- Sn2Cs2Cl5I (space group Amm2, orthorhombic): HSE06 formation energy -1.4 eV per atom